DFT results

1. CuCr2Se2SCl (space group P41): r2SCAN m_e* 0.78 mₑ
2. K4PtO4 (space group C2/m): r2SCAN average volume per atom 18.7 Å³/atom